PET-OMat-S+D3(BJ) (machine-learned potential) predicts that Au3VSSe3 (R3m) has a C$_{44}$ of 13.47 GPa, a ν (Hill average) of 0.345, a polycrystalline P-wave velocity of 2.569 km s⁻¹, a polycrystalline transverse sound velocity of 1.250 km s⁻¹ and a Debye temperature derived from elastic moduli of 141.3 K.

PET-MAD-S 1.6 (machine-learned potential) gives Al$_{4}$Mo (I4/m, tetragonal) (remark: doubtful: the cell is unstable against strain in DFT) a C$_{44}$ of 104.4 GPa, a ν (Hill average) of 0.202, a polycrystalline P-wave velocity of 7.287 km s⁻¹, a polycrystalline transverse sound velocity of 4.455 km s⁻¹ and a Debye temperature derived from elastic moduli of 593.9 K.

PET-OMat-S+D3(BJ) (machine-learned potential) gives Al$_{5}$As$_{4}$InSb$_{2}$ (P3m1, trigonal) a C$_{44}$ of 26.95 GPa, a ν (Hill average) of 0.284, a Vickers hardness (empirical model) of 4.668 GPa, a polycrystalline P-wave velocity of 4.901 km s⁻¹, a polycrystalline transverse sound velocity of 2.692 km s⁻¹ and a Debye temperature derived from elastic moduli of 302.7 K.

PET-OMat-S (machine-learned potential) gives Hf5Ag3 (P4/mmm) a C$_{44}$ of 60.40 GPa, a ν (Hill average) of 0.315, a polycrystalline P-wave velocity of 3.706 km s⁻¹, a polycrystalline transverse sound velocity of 1.925 km s⁻¹ and a Debye temperature derived from elastic moduli of 234.5 K.

PET-OMAD-S (machine-learned potential) gives BC$_{3}$V$_{6}$ (R3, rhombohedral) a C$_{44}$ of 156.4 GPa, a ν (Hill average) of 0.272, a polycrystalline P-wave velocity of 8.536 km s⁻¹, a polycrystalline transverse sound velocity of 4.777 km s⁻¹ and a Debye temperature derived from elastic moduli of 730.8 K.

PET-OMat-S (machine-learned potential) predicts that CrNi$_{3}$Ti$_{4}$ (P4/mmm, tetragonal) has a C$_{44}$ of 43.35 GPa, a ν (Hill average) of 0.399, a polycrystalline P-wave velocity of 5.491 km s⁻¹, a polycrystalline transverse sound velocity of 2.251 km s⁻¹ and a Debye temperature derived from elastic moduli of 317.4 K.

PBEsol predicts that MnCo3Pt2Ni2 (P-4m2) has a C$_{44}$ of 142.0 GPa, a ν (Hill average) of 0.290, a polycrystalline P-wave velocity of 5.238 km s⁻¹, a polycrystalline transverse sound velocity of 2.846 km s⁻¹ and a Debye temperature derived from elastic moduli of 413.3 K.

PET-OMat-S (machine-learned potential) predicts that MnRhZr$_{4}$ (I422, tetragonal) has a C$_{44}$ of 11.69 GPa, a ν (Hill average) of 0.451, a polycrystalline P-wave velocity of 4.179 km s⁻¹, a polycrystalline transverse sound velocity of 1.251 km s⁻¹ and a Debye temperature derived from elastic moduli of 157.4 K.

MACE-MPA-0 (machine-learned potential) gives MnPd5P (P4/mmm) a C$_{44}$ of 51.82 GPa, a ν (Hill average) of 0.330, a polycrystalline P-wave velocity of 4.872 km s⁻¹, a polycrystalline transverse sound velocity of 2.455 km s⁻¹ and a Debye temperature derived from elastic moduli of 330.6 K.

MACE-MPA-0 (machine-learned potential) predicts that Al$_{2}$Ga$_{3}$In$_{2}$P$_{7}$ (R3m, rhombohedral) has a C$_{44}$ of 33.73 GPa, a ν (Hill average) of 0.290, a Vickers hardness (empirical model) of 5.788 GPa, a polycrystalline P-wave velocity of 5.881 km s⁻¹, a polycrystalline transverse sound velocity of 3.197 km s⁻¹ and a Debye temperature derived from elastic moduli of 376.4 K.

r²SCAN predicts that AgIn$_{3}$Sb$_{2}$Te$_{2}$ (P$\bar{4}$m2, tetragonal) has a C$_{44}$ of 23.00 GPa, a ν (Hill average) of 0.323, a polycrystalline P-wave velocity of 3.441 km s⁻¹, a polycrystalline transverse sound velocity of 1.761 km s⁻¹ and a Debye temperature derived from elastic moduli of 180.1 K.

EAM (force field) predicts that PdTa$_{4}$ (I4/m, tetragonal) has a C$_{44}$ of 82.57 GPa, a ν (Hill average) of 0.347, a polycrystalline P-wave velocity of 4.080 km s⁻¹, a polycrystalline transverse sound velocity of 1.973 km s⁻¹ and a Debye temperature derived from elastic moduli of 252.5 K.

SevenNet-l3i5 (machine-learned potential) predicts that Zr3TiIn2C2 (P3m1) has a C$_{44}$ of 44.49 GPa, a ν (Hill average) of 0.301, a polycrystalline P-wave velocity of 5.137 km s⁻¹, a polycrystalline transverse sound velocity of 2.740 km s⁻¹ and a Debye temperature derived from elastic moduli of 348.5 K.

PET-OMat-S (machine-learned potential) gives Co$_{2}$CrGaO$_{6}$ (R3, rhombohedral) a C$_{44}$ of 133.1 GPa, a ν (Hill average) of 0.258, a polycrystalline P-wave velocity of 7.689 km s⁻¹, a polycrystalline transverse sound velocity of 4.394 km s⁻¹ and a Debye temperature derived from elastic moduli of 689.2 K.

Stillinger-Weber (force field) predicts that CdHgTe$_{4}$Zn$_{2}$ (I$\bar{4}$, tetragonal) has a C$_{44}$ of 23.09 GPa, a ν (Hill average) of 0.327, a polycrystalline P-wave velocity of 3.365 km s⁻¹, a polycrystalline transverse sound velocity of 1.706 km s⁻¹ and a Debye temperature derived from elastic moduli of 181.2 K.

WC predicts that Sc$_{3}$Sn (Pm$\bar{3}$m, cubic) has a C$_{44}$ of 44.27 GPa, a ν (Hill average) of 0.295, a polycrystalline P-wave velocity of 4.907 km s⁻¹, a polycrystalline transverse sound velocity of 2.647 km s⁻¹ and a Debye temperature derived from elastic moduli of 313.3 K.

PET-OMAD-S (machine-learned potential) gives CGaW$_{2}$ (P6$_{3}$/mmc, hexagonal) a C$_{44}$ of 122.8 GPa, a ν (Hill average) of 0.329, a polycrystalline P-wave velocity of 4.657 km s⁻¹, a polycrystalline transverse sound velocity of 2.352 km s⁻¹ and a Debye temperature derived from elastic moduli of 332.1 K.

SevenNet-l3i5 (machine-learned potential) predicts that C$_{3}$HfSiTa$_{2}$ (R3m, rhombohedral) has a C$_{44}$ of 47.92 GPa, a ν (Hill average) of 0.335, a polycrystalline P-wave velocity of 5.169 km s⁻¹, a polycrystalline transverse sound velocity of 2.578 km s⁻¹ and a Debye temperature derived from elastic moduli of 374.6 K.

SevenNet-l3i5 (machine-learned potential) gives In$_{3}$Mn$_{2}$Y$_{3}$ (P$\bar{6}$2m, hexagonal) (remark: doubtful: it relaxed to a cell whose proportions differ from the given one's by over 8%) a C$_{44}$ of 30.58 GPa, a ν (Hill average) of 0.347, a polycrystalline P-wave velocity of 3.573 km s⁻¹, a polycrystalline transverse sound velocity of 1.729 km s⁻¹ and a Debye temperature derived from elastic moduli of 200.3 K.

SevenNet-l3i5 (machine-learned potential) predicts that Au$_{2}$CCoMg (P4/mmm, tetragonal) has a C$_{44}$ of 27.05 GPa, a ν (Hill average) of 0.413, a polycrystalline P-wave velocity of 4.648 km s⁻¹, a polycrystalline transverse sound velocity of 1.786 km s⁻¹ and a Debye temperature derived from elastic moduli of 248.5 K.

PET-OMat-S (machine-learned potential) gives FeRh$_{5}$ (P4/mmm, tetragonal) (remark: not the ground state) a C$_{44}$ of 163.5 GPa, a ν (Hill average) of -0.064, a polycrystalline P-wave velocity of 4.610 km s⁻¹, a polycrystalline transverse sound velocity of 3.357 km s⁻¹ and a Debye temperature derived from elastic moduli of 451.4 K.

PBEsol gives Ba$_{4}$P$_{2}$S (Fd$\bar{3}$m, cubic) a C$_{44}$ of 9.86 GPa and a ν (Hill average) of 0.412.

PET-OMat-S (machine-learned potential) gives Ga2Al4N3As3 (P3m1) a C$_{44}$ of 40.52 GPa, a ν (Hill average) of 0.299, a Vickers hardness (empirical model) of 6.225 GPa, a polycrystalline P-wave velocity of 5.793 km s⁻¹, a polycrystalline transverse sound velocity of 3.102 km s⁻¹ and a Debye temperature derived from elastic moduli of 404.3 K.

MACE-MPA-0 (machine-learned potential) gives AlGaPt$_{2}$Sr (I$\bar{4}$m2, tetragonal) a C$_{44}$ of 35.30 GPa, a ν (Hill average) of 0.354, a polycrystalline P-wave velocity of 3.521 km s⁻¹, a polycrystalline transverse sound velocity of 1.675 km s⁻¹ and a Debye temperature derived from elastic moduli of 205.4 K.

MACE-MPA-0 (machine-learned potential) gives CeLi$_{2}$Zn$_{3}$ (P6/mmm, hexagonal) a C$_{44}$ of 31.58 GPa, a ν (Hill average) of 0.269, a polycrystalline P-wave velocity of 4.074 km s⁻¹, a polycrystalline transverse sound velocity of 2.290 km s⁻¹ and a Debye temperature derived from elastic moduli of 289.4 K.

PET-MAD-S 1.6 (machine-learned potential) predicts that La3Ni2N6 (I4/mmm) (remark: not the ground state) has a C$_{44}$ of 60.14 GPa, a ν (Hill average) of 0.363, a polycrystalline P-wave velocity of 5.461 km s⁻¹, a polycrystalline transverse sound velocity of 2.532 km s⁻¹ and a Debye temperature derived from elastic moduli of 353.4 K.

GFN1-xTB (tight binding) predicts that HgPb$_{3}$Te$_{4}$ (R$\bar{3}$m, rhombohedral) (remark: doubtful: the cell is unstable against strain in DFT) has a C$_{44}$ of 81.18 GPa, a ν (Hill average) of 0.300, a polycrystalline P-wave velocity of 3.886 km s⁻¹, a polycrystalline transverse sound velocity of 2.078 km s⁻¹ and a Debye temperature derived from elastic moduli of 223.8 K.

PET-OMat-S (machine-learned potential) predicts that TaRhAuZn (I-4m2) has a C$_{44}$ of 49.58 GPa and a ν (Hill average) of 0.391.

SevenNet-l3i5 (machine-learned potential) gives In5AlP4Sb2 (P3m1) a C$_{44}$ of 16.97 GPa, a ν (Hill average) of 0.311, a Vickers hardness (empirical model) of 3.276 GPa, a polycrystalline P-wave velocity of 4.103 km s⁻¹, a polycrystalline transverse sound velocity of 2.150 km s⁻¹ and a Debye temperature derived from elastic moduli of 234.2 K.

PET-OMat-S (machine-learned potential) predicts that Ta3Mo4 (I4/mmm) has a C$_{44}$ of 60.23 GPa, a ν (Hill average) of 0.349, a polycrystalline P-wave velocity of 5.006 km s⁻¹, a polycrystalline transverse sound velocity of 2.408 km s⁻¹ and a Debye temperature derived from elastic moduli of 315.4 K.

MACE-MPA-0 (machine-learned potential) predicts that AsGaIn$_{4}$N$_{4}$ (I$\bar{4}$m2, tetragonal) has a C$_{44}$ of 12.03 GPa, a ν (Hill average) of 0.402, a Vickers hardness (empirical model) of 3.031 GPa, a polycrystalline P-wave velocity of 4.389 km s⁻¹, a polycrystalline transverse sound velocity of 1.775 km s⁻¹ and a Debye temperature derived from elastic moduli of 231.8 K.

PET-OMat-S (machine-learned potential) predicts that BeCAs2 (I-42d) has a C$_{44}$ of 39.57 GPa, a ν (Hill average) of 0.329, a polycrystalline P-wave velocity of 5.504 km s⁻¹, a polycrystalline transverse sound velocity of 2.780 km s⁻¹ and a Debye temperature derived from elastic moduli of 370.9 K.